{"compound": "GeSbTe2I", "space_group": "P321", "method": "r²SCAN+rVV10", "sliding energy barrier [meV/Å^2]": 0.76, "interlayer sliding barrier (at the harder gap if there are two) [meV/Å^2]": 0.86}